Simulation summary

At the r2SCAN meta-GGA level, full-Heusler Ni2HfSn (Fm-3m, cubic) (relaxed using the r2SCAN functional) shows a resistivity–mean free path product, constant-λ approximation of 13.6 ×10⁻¹⁶ Ω m².
According to rev-vdW-DF2//r2SCAN+rVV10, the reaction [C2H4O]H* + MoO2Cl2 → [C2H4O]MoO2Cl* + HCl at a full inhibitor layer of ethanol (bound by EtOH → C2H5O* + ½ H2; 4.2 per nm²) on bare Pt(111) (1.67 nm² cell) (remark: not checked against measurements; an unconfirmed saddle; the reference layer relaxed to a lower form) has an ETS − E(separated reactants) of 0.04 eV and an energy barrier with respect to the adsorbed state of 0.40 eV.